Formula	Space group	System	Functional	Remark	Result	observed
HfNI	-	2D form, +1% biaxial strain in its plane	PBEsol	-	lowest zone-center optical phonon frequency (negative if imaginary) 61.97 1/cm	-
PbZnSSe	Pmm2	-	PET-OMat-S (machine-learned potential)	-	lowest zone-center optical phonon frequency (negative if imaginary) -99.44 1/cm	-
LiBiTe2	R-3m	-	PBE	-	lowest zone-center optical phonon frequency (negative if imaginary) 48.14 1/cm	-
WSSe	-	2D form, +3% biaxial strain in its plane	WC	-	lowest zone-center optical phonon frequency (negative if imaginary) 196.7 1/cm	-
TiMo	Cmmm	+0.5% uniaxial strain along [010]	EAM (force field)	doubtful: it relaxed to a cell whose proportions differ from the given one's by over 8%	lowest zone-center optical phonon frequency (negative if imaginary) 111.8 1/cm	-
Co₆ZnGeC₂	P4/mmm	-	LDA	-	lowest zone-center optical phonon frequency (negative if imaginary) 94.33 1/cm	-
ordered Sr₀.₅Ca₀.₅F₂	R-3m	+3% biaxial strain in the (0001) plane	PET-OMAD-S (machine-learned potential)	-	lowest zone-center optical phonon frequency (negative if imaginary) 110.2 1/cm	-
Sr₂ZrPbO₆	P4/mmm	on the lattice of Ba2ZrPbO6	PBE	-	lowest zone-center optical phonon frequency (negative if imaginary) -159.5 1/cm	-
Mg₃CO	Cmme	-	MACE-MPA-0 (machine-learned potential)	-	lowest zone-center optical phonon frequency (negative if imaginary) -68.53 1/cm	-
ordered Sn₀.₅Ge₀.₅O₂	Cmmm	-	PBE	-	lowest zone-center optical phonon frequency (negative if imaginary) 120.6 1/cm	-
ordered Cs₀.₅K₀.₅	Pm-3m	-3% biaxial strain in the (001) plane	r2SCAN	-	lowest zone-center optical phonon frequency (negative if imaginary) 50.60 1/cm	-
YLuSi₂O₇	C2	at 4.5 GPa	PBEsol	-	lowest zone-center optical phonon frequency (negative if imaginary) 97.84 1/cm; average high-frequency dielectric constant 3.321; directionally averaged long-wavelength refractive index 1.822	-
WSiGe	P3₂12	-	PBEsol	-	lowest zone-center optical phonon frequency (negative if imaginary) 128.8 1/cm	-
ordered GaTe₀.₅Se₀.₅	P-6m2	at 4 GPa	PBE+D3(BJ)	-	lowest zone-center optical phonon frequency (negative if imaginary) 30.27 1/cm	-
Na₂AgBiSb₂	P-4m2	-	PET-MAD-S 1.6 (machine-learned potential)	doubtful: it relaxed to a cell whose proportions differ from the given one's by over 8%	lowest zone-center optical phonon frequency (negative if imaginary) 42.98 1/cm	-
TiP-type HfP	-	-	PBEsol	-	lowest zone-center optical phonon frequency (negative if imaginary) 84.90 1/cm	-
lonsdaleite Ge	-	-	PBE	-	lowest zone-center optical phonon frequency (negative if imaginary) 52.13 1/cm	-
HgMnAl₄Se₈	F-43m	-	PET-OMat-S (machine-learned potential)	not the ground state	lowest zone-center optical phonon frequency (negative if imaginary) 54.88 1/cm	-
Sr₂HfPbO₆	Fm-3m	-	PBE	-	lowest zone-center optical phonon frequency (negative if imaginary) -177.8 1/cm	-
Ga2AlAs2Sb	Imm2	-	LDA	-	lowest zone-center optical phonon frequency (negative if imaginary) 61.81 1/cm	-
Li₃AgH₄	R-3m	-	SevenNet-l3i5+D3(BJ) (machine-learned potential)	-	lowest zone-center optical phonon frequency (negative if imaginary) -298.1 1/cm	-
SnGeS4	Cmmm	-	PBE	-	lowest zone-center optical phonon frequency (negative if imaginary) -104.0 1/cm	-
LaLuO₃	P2₁/m	-	MACE-MPA-0 (machine-learned potential)	-	lowest zone-center optical phonon frequency (negative if imaginary) 72.77 1/cm	-
dhcp Pd	P6₃/mmc	-	GFN1-xTB (tight binding)	-	lowest zone-center optical phonon frequency (negative if imaginary) 36.52 1/cm	-
In4Se3S	P3m1	-	PBEsol+D3(BJ)	-	lowest zone-center optical phonon frequency (negative if imaginary) 25.21 1/cm	-
Sc₂InGaO₆	R3	-	PBE	-	lowest zone-center optical phonon frequency (negative if imaginary) 152.7 1/cm	-
SrTiO₃	P4mm	-	PBEsol	doubtful	lowest zone-center optical phonon frequency (negative if imaginary) -26.14 1/cm; signed birefringence (n_ε − n_ω) -0.030	SrTiO3 (phase not stated): size of the birefringence 0.0024 (single crystal, fully 18O-substituted, approximate low-temperature maximum, under 1.40 kV/cm along [110], rotating analyzer)
anatase-type ZrO₂	I4₁/amd	-	PBE	-	lowest zone-center optical phonon frequency (negative if imaginary) 132.8 1/cm; average high-frequency dielectric constant 4.438; directionally averaged long-wavelength refractive index 2.107; signed birefringence (n_ε − n_ω) -0.048	ZrO2 (baddeleyite, P21/c): size of the birefringence 0.07 (greatest minus least index); ZrO2 (cubic, Fm-3m): refractive index 2.15 (single crystal, at 589 nm); ZrO2 (phase not stated): electronic permittivity 4.8 (refractive index squared)
La₂MnCoO₆	R-3	-	PET-OMat-S (machine-learned potential)	-	lowest zone-center optical phonon frequency (negative if imaginary) 56.91 1/cm	-
In₂Al₂GaN₅	C2	-	PET-OMat-S (machine-learned potential)	-	lowest zone-center optical phonon frequency (negative if imaginary) 143.0 1/cm	-
RuAsP	Pmn21	-0.75% uniaxial strain along [001]	PET-MAD-S 1.6+D3(BJ) (machine-learned potential)	-	lowest zone-center optical phonon frequency (negative if imaginary) 127.8 1/cm	-
WAl₃	I4/mmm	-	PBEsol	-	lowest zone-center optical phonon frequency (negative if imaginary) 187.3 1/cm	-